Computed values

Crystal, Symmetry, Functional, Result
H₆InLiRb₂, Fm3̄m, HSE06, ΔEf -0.14 eV/atom
HfSe₈TaZr₂, P2/m, r2SCAN+D3(BJ), lattice parameter along the a axis 6.406 Å; lattice parameter b 3.690 Å; c 12.39 Å; density ρ 6.653 g/cc; avg. NN distance rNN 2.639 Å; β (conventional cell) 90.10 deg